Simulation summary

With DD-r2SCAN, we obtain for a vacancy of O next to interstitial H in monoclinic HfO2 in P21/c (on the O site with 3 Hf neighbours at a mean 2.08 Å, net spin 1 μB at charge +2 and 0 μB at charge +1, in a metastable form at charge +2) (remark: one charge is never the lowest (negative U); the pair isn't bound at some charges) a mass-weighted displacement ΔQ between charge states +2 and +1 of 3.38 amu^½ Å and a largest shift in atomic position between the relaxed +2 and +1 charge states of 0.15 Å.
With HSE, we obtain for Zn on Y's site in cubic Y2O3 in Ia-3 (on the Y site with 6 O neighbours at a mean 2.28 Å, net spin 1 μB at charge -2 and 0 μB at charge -3) (remark: it has rearranged away from the named sites; one charge is never the lowest (negative U)) a mass-weighted displacement ΔQ between charge states -2 and -3 of 3.55 amu^½ Å and a largest shift in atomic position between the relaxed -2 and -3 charge states of 0.54 Å.
With HSE, we obtain for an In vacancy near the interface of HfO2 on In-terminated InAs(001) (in InAs, 1.0 Å from HfO2/InAs interface 2, lower cation-terminated InAs(001) face, site coordinated by 2 As and 2 O) (remark: one site in one model; one charge is only metastable; the defect moves or rebonds away from this site; includes a wider rearrangement of the stack; this method missed its lab check; includes rebonding) a mass-weighted displacement ΔQ between charge states -1 and -2 of 30.1 amu^½ Å.
With DD-r2SCAN, we obtain for P on O's site in wurtzite ZnO in P63mc (net spin 0 μB at charge +3 and 1 μB at charge +2, in a metastable form at charge +3) (remark: the same atoms are lower as another defect; it has rearranged away from the named sites; one charge is never the lowest (negative U)) a mass-weighted displacement ΔQ between charge states +3 and +2 of 17.59 amu^½ Å and a largest shift in atomic position between the relaxed +3 and +2 charge states of 1.76 Å.
With HISS, we obtain for the vacancy-O pair (V_As–O_As) in zinc-blende GaAs in F-43m (total magnetic moment 1 μB for q = -1 and 0 μB for q = -2, metastable configuration at q = -1) (remark: one charge is never the lowest (negative U); the same atoms are lower as another defect) a mass-weighted displacement ΔQ between charge states -1 and -2 of 9.52 amu^½ Å and a largest shift in atomic position between the relaxed -1 and -2 charge states of 0.89 Å.
With r²SCAN, we obtain for the H-B pair (H_i–B_C) in cubic diamond (C) (net magnetization 0 μB (q = 0), 1 μB (q = -1)) (remark: the pair isn't bound at some charges) a mass-weighted displacement ΔQ between charge states 0 and -1 of 2.47 amu^½ Å and a largest shift in atomic position between the relaxed 0 and -1 charge states of 1.19 Å.
With HSE, we obtain for the vacancy-vacancy pair (V_Ge–V_Ge) in diamond-cubic Ge (net magnetization 1 μB (q = -1), 2 μB (q = -2)) (remark: the spin is unsure; a lower electronic state was found; less sure for a partly filled level; depends on the cell's size) a mass-weighted displacement ΔQ between charge states -1 and -2 of 1.26 amu^½ Å and a largest shift in atomic position between the relaxed -1 and -2 charge states of 0.05 Å.
With HSE, we obtain for a vacancy of Al in zinc-blende AlAs in F-43m (net spin 1 μB at charge -2 and 0 μB at charge -3) a mass-weighted displacement ΔQ between charge states -2 and -3 of 3.38 amu^½ Å and a largest shift in atomic position between the relaxed -2 and -3 charge states of 0.29 Å.
Calculations on substitutional nitrogen (N_O) near the interface in an amorphous HfO2-on-InGaZn4O7 stack, both layers amorphous (1.9 Å deep in the a-InGaZn4O7 layer measured from interface 2, bonded to 1 Ga, 1 In and 2 Zn) with HSE (remark: one site in one model; one charge is only metastable; the glass itself may hold the carrier; includes a wider rearrangement of the stack; not converged with the cell's size; this method missed its lab check; includes rebonding) yield a mass-weighted displacement ΔQ between charge states +3 and +2 of 22.2 amu^½ Å.
With r²SCAN, we obtain for a Fe-on-B substitution (Fe_B) in cubic BAs in F-43m (net magnetization 5 μB (q = 0), 4 μB (q = -1)) (remark: the spin is unsure) a mass-weighted displacement ΔQ between charge states 0 and -1 of 0.64 amu^½ Å and a largest shift in atomic position between the relaxed 0 and -1 charge states of 0.03 Å.
With HSE, we obtain for an Au-on-Al substitution (Au_Al) in corundum (Al2O3) (net magnetization 0 μB (q = +2), 1 μB (q = +1)) a mass-weighted displacement ΔQ between charge states +2 and +1 of 1.55 amu^½ Å and a largest shift in atomic position between the relaxed +2 and +1 charge states of 0.16 Å.
With HSE, we obtain for the P-Ca pair (P_N–Ca_Ga) in hexagonal GaN (net magnetization 1 μB (q = 0), 0 μB (q = -1)) (remark: the pair isn't bound at some charges) a mass-weighted displacement ΔQ between charge states 0 and -1 of 2.24 amu^½ Å and a largest shift in atomic position between the relaxed 0 and -1 charge states of 0.19 Å.
Calculations on a Mo-on-Al substitution (Mo_Al) in wurtzite AlN in P63mc (net magnetization 1 μB (q = +2), 2 μB (q = +1)) with HISS yield a mass-weighted displacement ΔQ between charge states +2 and +1 of 1.14 amu^½ Å and a largest shift in atomic position between the relaxed +2 and +1 charge states of 0.09 Å.
Calculations on interstitial H near the interface of amorphous Al2O3 on amorphous SiO2 (0.7 Å into the amorphous SiO2 from interface 1, bonded to 1 O at charge +1, bonded to 2 Al at charge -1) with HSE (remark: one site in one model; a metastable level; this method missed its lab check; includes rebonding) yield a mass-weighted displacement ΔQ between charge states +1 and 0 of 3.3 amu^½ Å.
Calculations on the H-B pair (H_i–B_C) in 4H-SiC (quasi-cubic C site, spin moment 1 μB in charge state -1 and 0 μB in charge state -2) with HSE (remark: one charge is never the lowest (negative U); the pair isn't bound at some charges) yield a mass-weighted displacement ΔQ between charge states -1 and -2 of 1.73 amu^½ Å and a largest shift in atomic position between the relaxed -1 and -2 charge states of 0.89 Å.
With HISS, we obtain for interstitial H in zinc-blende GaP in F-43m (net spin 0 μB at charge +1 and 1 μB at charge 0, in a metastable form at charge 0) (remark: one charge is never the lowest (negative U)) a mass-weighted displacement ΔQ between charge states +1 and 0 of 2.26 amu^½ Å and a largest shift in atomic position between the relaxed +1 and 0 charge states of 0.21 Å.
With HISS, we obtain for the Ni-In pair (Ni_i–In_Si) in diamond cubic Si (net magnetization 0 μB (q = +1), 1 μB (q = 0)) a mass-weighted displacement ΔQ between charge states +1 and 0 of 1.61 amu^½ Å and a largest shift in atomic position between the relaxed +1 and 0 charge states of 0.10 Å.
With HSE, we obtain for the C-for-Si substitution in the near-interface region of the SiO2/4H-SiC(1-100) stack (2.7 Å from interface 1 in a-SiO2, coordinated by 4 O) (remark: one site in one model; one charge is only metastable; this method missed its lab check; includes rebonding) a mass-weighted displacement ΔQ between charge states 0 and -2 of 15.8 amu^½ Å.
Calculations on the O-O pair (O_i–O_i) in beta-Si3N4 in P63/m (total magnetic moment 0 μB for q = 0 and 1 μB for q = -1, metastable configuration at q = 0) with HISS yield a mass-weighted displacement ΔQ between charge states 0 and -1 of 2.02 amu^½ Å and a largest shift in atomic position between the relaxed 0 and -1 charge states of 0.30 Å.
Calculations on a Mg-on-Ti substitution (Mg_Ti) in rutile TiO2 (net magnetization 1 μB (q = -1), 0 μB (q = -2)) with DD-r2SCAN (remark: one charge is never the lowest (negative U); depends on the cell's size) yield a mass-weighted displacement ΔQ between charge states -1 and -2 of 3.28 amu^½ Å and a largest shift in atomic position between the relaxed -1 and -2 charge states of 0.26 Å.
With DD-r2SCAN, we obtain for C on O's site next to interstitial H in β-Ga2O3 in C2/m (on the O site with 3 Ga neighbours at a mean 1.91 Å, net spin 0 μB at charge +3 and 1 μB at charge +2, in a metastable form at charge +3) (remark: it has rearranged away from the named sites; one charge is never the lowest (negative U)) a mass-weighted displacement ΔQ between charge states +3 and +2 of 3.51 amu^½ Å and a largest shift in atomic position between the relaxed +3 and +2 charge states of 0.31 Å.
Calculations on a near-interface O interstitial at Al2O3 on GaN(0001) (0.0 Å into the GaN from interface 2, the N face, (000-1), of GaN against Al2O3, bonded to 3 Ga at charge +2, bonded to 3 Al at charge -2) with HSE (remark: one site in one model; includes a wider rearrangement of the stack; the defect moves or rebonds away from this site; its depth differs with its charge; this method missed its lab check; includes rebonding) yield a mass-weighted displacement ΔQ between charge states +2 and 0 of 22.3 amu^½ Å.
With HSE, we obtain for interstitial H near the interface of Al2SiO5 on GaN(0001) (2.8 Å into the amorphous Al2SiO5 from interface 2, the N face, (000-1), of GaN against Al2SiO5, bonded to 1 O at charge +1, bonded to 1 Al at charge -1) (remark: one site in one model; one charge is only metastable; its depth differs with its charge; this method missed its lab check; includes rebonding) a mass-weighted displacement ΔQ between charge states +1 and 0 of 14.6 amu^½ Å.
With DD-r2SCAN, we obtain for interstitial H in Cu2O in Pn-3m (net spin 0 μB at charge +1 and 1 μB at charge 0, in a metastable form at charge +1) a mass-weighted displacement ΔQ between charge states +1 and 0 of 1.56 amu^½ Å and a largest shift in atomic position between the relaxed +1 and 0 charge states of 0.06 Å.
Calculations on a Bi-on-In substitution (Bi_In) in zinc-blende InP (net magnetization 1 μB (q = +1), 0 μB (q = 0)) with HSE yield a mass-weighted displacement ΔQ between charge states +1 and 0 of 1.46 amu^½ Å and a largest shift in atomic position between the relaxed +1 and 0 charge states of 0.06 Å.
Calculations on a vacancy of W in 2H-WS2 in P63/mmc (net spin 0 μB at charge 0 and 1 μB at charge -1) with r²SCAN yield a mass-weighted displacement ΔQ between charge states 0 and -1 of 1.38 amu^½ Å and a largest shift in atomic position between the relaxed 0 and -1 charge states of 0.06 Å.
Calculations on the O-vacancy pair (O_i–V_Ge) in zinc-blende Si0.5Ge0.5 (atomically ordered alloy, net magnetization 1 μB/cell (q = -1), 0 μB/cell (q = -2)) with r²SCAN (remark: the same atoms are lower as another defect) yield a mass-weighted displacement ΔQ between charge states -1 and -2 of 2.27 amu^½ Å and a largest shift in atomic position between the relaxed -1 and -2 charge states of 0.13 Å.
With HSE, we obtain for a N-on-O substitution (N_O) in rutile GeO2 (total magnetic moment 0 μB for q = +5 and 1 μB for q = +4, metastable configuration at q = +4) (remark: it has rearranged away from the named sites; the same atoms are lower as another defect; an unsure charge correction) a mass-weighted displacement ΔQ between charge states +5 and +4 of 2.40 amu^½ Å and a largest shift in atomic position between the relaxed +5 and +4 charge states of 0.23 Å.
Calculations on the vacancy-Si pair (V_In–Si_Ga) in monoclinic ZnGaInO4 in P2/m (cation-ordered structure, In site coordinated by 6 O, average distance 2.19 Å, total magnetic moment 2 μB for q = 0 and 1 μB for q = -1) with DD-r2SCAN (remark: one charge is never the lowest (negative U); the same atoms are lower as another defect) yield a mass-weighted displacement ΔQ between charge states 0 and -1 of 2.99 amu^½ Å and a largest shift in atomic position between the relaxed 0 and -1 charge states of 0.19 Å.
Calculations on interstitial O atom in the vicinity of the a-Al2O3/a-In3GaZn2O8 interface (site 2.2 Å deep on the a-Al2O3 side of interface 1, coordination 1 Al + 1 In + 1 O for q = +2, 2 Al + 1 In for q = -2) with HSE (remark: one site in one model; one charge is only metastable; the glass itself may hold the carrier; this method missed its lab check; includes rebonding) yield a mass-weighted displacement ΔQ between charge states +2 and +1 of 8.7 amu^½ Å.
Calculations on Mn on Zr's site in monoclinic ZrO2 in P21/c (net spin 4 μB at charge -1 and 5 μB at charge -2) with DD-r2SCAN yield a mass-weighted displacement ΔQ between charge states -1 and -2 of 2.79 amu^½ Å and a largest shift in atomic position between the relaxed -1 and -2 charge states of 0.25 Å.
Calculations on interstitial H near the interface of ZrO2/SiO2 on Si(001) (0.4 Å into the amorphous ZrO2 from interface 2, the first interface of SiO2 with ZrO2, bonded to 1 O at charge +1, bonded to 2 Zr at charge -1) with HSE (remark: one site in one model; one charge is only metastable; the H stays a proton, with its electrons on the stack's own atoms; its depth differs with its charge; this method missed its lab check; includes rebonding) yield a mass-weighted displacement ΔQ between charge states 0 and -1 of 9.7 amu^½ Å.